DFT results

According to r2SCAN+rVV10, an individual Al adatom on W(110) at +1.5% (tensile) in-plane biaxial strain has an adatom–W bond length (shortest) at the lowest-barrier diffusion transition state of 2.55 Å, a zTS − z_top(clean) for the lowest-barrier hop of 2.06 Å, a Bader charge at the saddle point of the lowest-barrier hop of 0.74 e and an absolute value of the Hirshfeld-projected spin moment on the adatom, easiest-hop TS of 0.00 Bohr magnetons.
According to r2SCAN+rVV10, the reaction N-Si(NCO)3* + NH3 → N-Si(NCO)2(NH2)* + HNCO (co-reactant's ligand exchange; following N-H* + Si(NCO)4 → N-Si(NCO)3* + HNCO; the grafted Si is bonded to one NH of the surface) on β-Si3N4(0001) slab with 6.0 NH2 and 6.0 NH surface sites per nm² (in-plane supercell area of 1.50 nm²) (remark: not checked against measurements; other bonds change too) has an E_rxn (non-interacting reactants to non-interacting products) of 0.41 eV.
At the HSE06 level, Al on Zr's site next to Hf on Zr's site in monoclinic ZrO2 [P21/c] (charge 0, spin 1/2, about C1 symmetry, nucleus: O with 3 Zr at 2.05 to 2.20 Å, 2.76 Å from the atom with the most spin) (remark: a lower, rearranged state exists) shows an oxygen-17 hyperfine interaction tensor eigenvalue closest to zero of -1.52 MHz, an intermediate-magnitude principal value of the ¹⁷O hyperfine tensor of -1.84 MHz, a ¹⁷O A-tensor eigenvalue of largest magnitude of -21.8 MHz and a core contribution to the ¹⁷O Fermi contact term of 5.52 MHz.
According to ωB97M-V/SMD//B3LYP-D4, the second transition state in the aqueous cleavage of the Si-H bond of Si(OH)-H on an edge of a ten-atom cage cut from silicon and capped with H, as on a (100) face (a cluster model of silicon) by HF with H3O⁺ (3 further explicit waters, etchant at 1 mol/L, its parts already together, associative path; at this point: Si-H breaks and 2 H transfers) has a Si–H(leaving group) Wiberg bond index of 0.37, an IAO-derived charge of the silicon center of 1.02 e and a partial charge on the leaving hydrogen from intrinsic atomic orbital analysis of -0.29 e.